Computed values

* YMn2Si2 (space group I4/mmm, tetragonal): GGA-PBEsol lowest Γ-point phonon frequency excluding acoustic modes (imaginary reported as negative) 172.6 1/cm